Calculated properties

Within ωB97M(2)//PBE0-D3(BJ), the gas-phase reaction Mo(NMe2)4 + H2O → Mo(NMe2)3(OH) + HNMe2 (remark: not checked against measurements) is found to have an enthalpy change of the reaction at 298 K of -2.9 kJ mol⁻¹.
the ligand redistribution SnCl2(g) + BH3(g) → SnHCl(g) + BH2Cl(g) was studied in CCSD(T)//ωB97X-D3(BJ) (remark: not checked against measurements), where its ΔH of reaction at 298 K equals 50.8 kJ mol⁻¹.
the gas-phase reaction ZnEt2 + H2S → ZnEt(SH) + C2H6 was studied in ωB97M-V//PBE0-D3(BJ) (remark: not checked against measurements), where its enthalpy change of the reaction at 298 K equals -122.9 kJ mol⁻¹, its reaction free energy at 298 K and 1 bar equals -124 kJ mol⁻¹, its reaction free energy at 500 K and 1 bar equals -124 kJ mol⁻¹ and its reaction free energy at 700 K and 1 bar equals -124 kJ mol⁻¹.
Within CCSD(T)//PBE0-D3(BJ), the gas-phase reaction SnCl3(O2CH) → SnHCl3 + CO2 (remark: not checked against measurements) is found to have an enthalpy change of the reaction at 298 K of 17.2 kJ mol⁻¹.
the gas-phase reaction Zn(C2H5)(acac) → Zn(acac) + C2H5 (acac: acetylacetonate) was studied in rev-vdW-DF2//PBE0-D3(BJ) (remark: not checked against measurements), where its molar reaction enthalpy at 298 K equals 272.8 kJ mol⁻¹.
Within ωB97M-V//PBE0-D3(BJ), the gas-phase reaction RhO2 → Rh + O2 (remark: not checked against measurements; unsure, as CCSD(T) disagrees; spin-contaminated; spin-orbit coupling is treated only roughly; a ground state's spin is unsure) is found to have a molar reaction enthalpy at 298 K of 244.9 kJ mol⁻¹.
the gas-phase abstraction Ru(C6H6)(chd) + H → Ru(cyclo[CH2CHCHCHCHCH])(C6H6) + H2 (chd: 1,3-cyclohexadiene) was studied in PBE0-D3(BJ)//ωB97X-D3(BJ) (remark: the same calculation in ωB97M-V missed its lab check on transition metals' reaction enthalpies), where its ΔH of reaction at 298 K equals -67.6 kJ mol⁻¹.
the gas-phase reaction La(iPr-fmd)3 + HF → LaF(iPr-fmd)2 + HiPr-fmd (iPr-fmd: N,N'-diisopropylformamidinato) was studied in PBE0-D3(BJ) (remark: not checked against measurements), where its enthalpy change of the reaction at 298 K equals -37.9 kJ mol⁻¹ and its entropy change of the reaction at 298 K and 1 bar equals 71 J/(mol K).
the gas-phase oxidative addition NbCp(CO)3 + HCl → NbHCpCl(CO)3 was studied in ωB97M-V//ωB97X-D3(BJ) (remark: this method missed its lab check on transition metals' reaction enthalpies), where its ΔH of reaction at 298 K equals -177.7 kJ mol⁻¹, its ΔG_rxn (100 °C, 1 bar) equals -122.4 kJ mol⁻¹, its ΔG_rxn (200 °C, 1 bar) equals -107.5 kJ mol⁻¹, its ΔG_rxn (300 °C, 1 bar) equals -92.6 kJ mol⁻¹ and its ΔG_rxn (400 °C, 1 bar) equals -77.8 kJ mol⁻¹.
Within PW6B95-D3(BJ)//ωB97X-D3(BJ), the gas-phase reaction Si(CH3)3(N(CH3)2) + cyclo[NHSiH2NHSiH2] → Si(CH3)3(NHSiH2NHSiH2N(CH3)2) (second reactant: a molecular model of a silazane ring of two Si; surface modeled: silicon nitride) (remark: not checked against measurements; a structure keeps a stray imaginary mode) is found to have a ΔH of reaction at 298 K of -110.6 kJ mol⁻¹.
the gas-phase abstraction pathway from WF6 + SiCl3 to WF5 + SiCl3F was studied in CCSD(T)//ωB97X-D3(BJ) (remark: the same calculation in ωB97M-V missed its lab check on transition metals' reaction enthalpies; strong spin-orbit coupling is left out), where its ΔH of reaction at 298 K equals -152.0 kJ mol⁻¹.
Within r2SCAN+rVV10//PBE0-D3(BJ), the gas-phase reaction AlF2I → AlFI + F (remark: not checked against measurements) is found to have a molar reaction enthalpy at 298 K of 626.4 kJ mol⁻¹.
Within ωB97M(2)//PBE0-D3(BJ), the gas-phase reaction SiMe3(NHSiMe3) + H2O → SiMe3(OH) + SiMe3(NH2) (remark: not checked against measurements) is found to have an enthalpy change of the reaction at 298 K of -29.4 kJ mol⁻¹.
Within PBE0-D3(BJ), the gas-phase reaction Al(iBu)3 → AlH(iBu)2 + Me2C=CH2 (remark: not checked against measurements) is found to have an enthalpy change of the reaction at 298 K of 115.3 kJ mol⁻¹ and an entropy change of the reaction at 298 K and 1 bar of 183 J/(mol K).
Within CCSD(T)//PBE0-D3(BJ), the gas-phase reaction InH3 + HF → InH2F + H2 (remark: not checked against measurements) is found to have an enthalpy change of the reaction at 298 K of -63.2 kJ mol⁻¹.
Within PBE0-D3(BJ), the gas-phase reaction Rh(hfac)(chd) + NH3 → Rh(NH2)(chd) + Hhfac (chd: 1,3-cyclohexadiene, hfac: hexafluoroacetylacetonato) (remark: not checked against measurements) is found to have an enthalpy change of the reaction at 298 K of 154.9 kJ mol⁻¹ and an entropy change of the reaction at 298 K and 1 bar of 51 J/(mol K).